{"formula": "cobalt at the Σ3 (111) coherent twin boundary with a [11̄0] tilt axis in fcc rhodium", "case": "Rh-site substitution, solute areal density 3.2 nm⁻²", "xc": "r²SCAN", "min. Co-Rh interatomic distance, d_min [angstrom]": 2.65, "Co solute Bader net charge [e]": 0.47, "normal expansion relative to the clean grain boundary [angstrom]": -0.04, "Co dopant magnetic moment [μ_B]": 2.19}